Calculated properties

Sr₅Se₇ (P1̄) | r2SCAN+rVV10 | elastic stiffness C24 4.0 GPa | elastic stiffness C25 3.1 GPa | elastic stiffness C26 -3.5 GPa | elastic stiffness C34 -5.0 GPa | elastic stiffness C35 5.7 GPa | elastic stiffness C36 -6.1 GPa